Within DD-PBE0 on HSE06 geometries, the Nb(Hf) defect in monoclinic HfO2 (charge 0, spin 1/2, about C1 symmetry, nucleus: Nb with 7 O at 2.00 to 2.26 Å, part of the defect and with the most spin) (remark: transition-metal guests' couplings missed their lab check; the orbital term is left out, and may be large) is found to have an axial ⁹³Nb hyperfine coupling b (A∥ = a + 2b) of 111 MHz.